Q: What does r2SCAN give for an O atom (bonded to 2 In and 1 Ga; to 3 In and 1 Ga without the defect; 3.08 Å from the defect) at an O vacancy with one H 2.3 Å away (charge -1; as H on metal; the missing O was bonded to 4 In; the metals nearest to the vacant site are Ga at 1.6 Å, In at 2.2 Å, In at 2.3 Å, In at 2.6 Å and In at 3.7 Å) in amorphous In-Ga oxide (In:Ga = 3:1) (remark: such values missed their lab check; a learned potential made the glass; it may ionize in a larger cell; metals trap two of the electrons, and in HSE06 such forms are almost never as stable as charge +1)?
A: The quadrupole coupling C_Q of ¹⁷O is 3.54 MHz and the field-gradient asymmetry η is 0.47.

Task: estimate the harmonic transition-state theory on RPBE//rev-vdW-DF2 result for the reaction Rh(EtCp)(cod)* → Rh(cyclo[C(CHCH3)CHCHCHCH])(cod)* + H* on Rh(211) (cod: 1,5-cyclooctadiene) (remark: a bond is so stretched that an adsorbate may be little more than its pieces; an adsorbate's ring lies on the surface, and has nearly left its metal).
Answer: log10 of the backward rate constant in s⁻¹ (300 °C, per site at unit coverages) -4.4

Q: What does HSE06 ΔSCF on r2SCAN geometries give for Sc on Ga's site next to interstitial N in wurtzite GaN (P63mc) (charge -1, atom: Sc with 5 N at 1.99 to 2.12 Å, part of the defect) (remark: such values missed their lab check, which had only other elements)?
A: The core-level Sc 2p binding-energy shift (relative to Sc on Ga's site at charge 0) is -1.35 eV.

Task: estimate the DLPNO-CCSD(T)/CBS//B3LYP-D4 plus ωB97M-V/SMD solvation result for Si–C bond scission by water in the low-k SiOCH cluster model Si(OH)3–CH3 under aqueous conditions (2 further explicit waters, in pure water, direct path with no adduct) (remark: this method missed its lab check; the change with temperature is unreliable).
Answer: log10 of the Eyring rate per bond in s⁻¹ (80 °C, in pure water) -22.7 and log10 of the Eyring rate per bond in s⁻¹ (160 °C, in pure water) -18.0

Task: estimate the RPBE result for the C_Mo-derived rearranged defect in Al5Mo (R-3c) (remark: not checked against measurements; a host atom left its site as it relaxed).
Answer: formation energy relative to that of C's most stable site (extreme Al-rich limit, where a native defect costs no energy) 0.00 eV, formation energy relative to that of C's most stable site (extreme Mo-rich limit, where a native defect costs no energy) 2.28 eV and formation energy relative to that of C's most stable site (chemical potentials midway between their two extremes) 1.05 eV

Q: What does r2SCAN with semicore states give for an O atom (bonded to 3 In and 1 Zn at 1.95 to 2.32 Å) in amorphous InZnO_x (In/Zn = 1/3) (defect-free, quenched sample 7) (remark: such values missed their lab check; a learned potential made the glass)?
A: The quadrupole coupling C_Q of ¹⁷O is 2.13 MHz.

Q: What does HSE06 (relaxed in HSE06) give for interstitial hydrogen in amorphous indium tin oxide (In:Sn = 5:1) (155-atom sample no. 1, Fermi level at the conduction band minimum, against ½H2) (remark: a learned potential made the glass; the activation energy is too high, to judge by measurements on In-Ga-Zn oxides)?
A: The lowest formation energy plus long-range migration barrier (charge +1) is -0.37 eV.

Q: What does HSE06 on r2SCAN geometries give for an O atom (bonded to 1 In and 2 Ga; 3.03 Å from the defect) at an O vacancy (charge 0; the missing O was bonded to 1 Ga and 2 Zn; nearest metals Zn at 1.5 Å, Ga at 1.7 Å, Zn at 1.9 Å, Ga at 3.2 Å and In at 3.6 Å) in amorphous indium gallium zinc oxide with an atomic ratio of In:Ga:Zn = 1:4:1 (remark: such values missed their lab check; a learned potential made the glass; includes a lasting rearrangement of the glass)?
A: The quadrupole coupling C_Q of ¹⁷O is 5.45 MHz.

Task: estimate the ωB97M-V/C-PCM//B3LYP-D4 result for HF2⁻-mediated Si–O bond scission in the SiO2 model cluster Si(OH)2F-OSi(OH)3 in water (3 further explicit waters, etchant at 1 mol/L, associative path) (remark: this method missed its lab check).
Answer: Gibbs energy barrier at 25 °C (largest rise from the reactants or any minimum reached first) 39.6 kJ/mol and log10 of the Eyring rate per bond in s⁻¹ (25 °C, 1 mol/L of etchant) 5.9

Q: What does r2SCAN+rVV10 give for the reaction O-H* + ZrBr4 → O-ZrBr3* + HBr (first ligand exchange) on (101) face of α-cristobalite (SiO2) bearing 4.9 single silanols (≡Si–OH) per square nanometre (1.63 nm² cell)?
A: The highest occupied level of the slab (before the step, relative to vacuum) is -8.31 eV, the lowest unoccupied level of the slab (before the step, relative to vacuum) is -1.59 eV, the highest occupied level of the slab (after the step, with any gaseous product gone, relative to vacuum) is -7.65 eV and the lowest unoccupied level of the slab (after the step, with any gaseous product gone, relative to vacuum) is -3.63 eV.

Q: What does HSE06 on r2SCAN geometries give for an O atom (bonded to 1 In, 1 Ga and 2 Zn; 2.56 Å from the defect) at an O vacancy holding one H (charge -1; as H on metal; the missing O was bonded to 2 In and 2 Zn; nearest metals Zn at 1.9 Å, In at 2.2 Å, In at 2.3 Å, Zn at 2.3 Å and Zn at 3.0 Å) in amorphous In-Ga-Zn oxide (In:Ga:Zn = 3:1:1) (remark: such values missed their lab check; a learned potential made the glass; it may ionize in a larger cell; metals trap two of the electrons, and in HSE06 such forms are almost never as stable as charge +1)?
A: The quadrupole coupling C_Q of ¹⁷O is 3.02 MHz.

Task: estimate the r2SCAN result for v_Ge in alpha-quartz germanium oxide (P3_121) (net spin 0 μB at charge -2 and 1 μB at charge -3, in a metastable form at charge -2) (remark: a lower electronic state was found; one charge is never the lowest (negative U); an unsure charge correction; from an extrapolated curve; such values missed their lab check).
Answer: relaxation energy (charge -3, from the geometry of charge -2) 2.70 eV

Task: estimate the r2SCAN result for O_i-O_i in hexagonal lanthanum(III) oxide (charge -2, at a 6-fold site of O, C1 symmetry, local vibrational mode: the 4th highest of 6) (remark: may lie within the host's longitudinal optical band).
Answer: share of the mode's kinetic energy (on an O 2.65 Å from the defect's O, the highest in share of 4 such) 0.20, share of the mode's kinetic energy (on an O 2.65 Å from the defect's O, the 2nd highest in share of 4 such) 0.14, share of the mode's kinetic energy (on an O 2.66 Å from the defect's O, the higher in share of 2 such) 0.13, share of the mode's kinetic energy (on the defect's O nearest to La) 0.12, share of the mode's kinetic energy (on an O 2.66 Å from the defect's O, the lower in share of 2 such) 0.07 and share of the mode's kinetic energy (on an O 2.65 Å from the defect's O, the 3rd highest in share of 4 such) 0.06

Q: What does HSE06//r2SCAN+rVV10 give for the removal of one surface atom as SiCl2(g) on H-passivated Si(110) slab, one H per top Si atom, with 3.2 HCl per square nanometre adsorbed on it (1.25 nm² cell) (remark: not checked against measurements; a rebuilt layer, which a real surface needn't reach; an upper bound)?
A: The removal energy (at the easiest site found, with any ligands taken from the surface) is 1.55 eV.

Task: estimate the RPBE result for IrAl (CsCl prototype), Σ3 (112)[1-10] symmetric tilt GB, F interstitial (one solute atom per 0.88 nm²) (remark: not checked against measurements).
Answer: segregation energy from an interstitial site in bulk IrAl (negative if bound) (most stable site) -1.94 eV

Q: What does HSE06 give for Ti_Si-Ga_Si in 4H-carborundum (P6_3mc) (4H polytype, charge 0, spin 1/2, on the hexagonal site of Si and the quasi-cubic site of Si, about Cs symmetry, nucleus: Si with 4 C at 1.88 to 1.90 Å, 1.88 Å from the atom with the most spin, mean of 2 alike) (remark: probably depends on the cell's size; rough, as it's sensitive to the k-mesh; the isotropic part lacks core polarization)?
A: The principal ²⁹Si hyperfine value (smallest in size) is 15.1 MHz, the principal ²⁹Si hyperfine value (middle in size) is 23.8 MHz and the principal ²⁹Si hyperfine value (largest in size) is 24.7 MHz.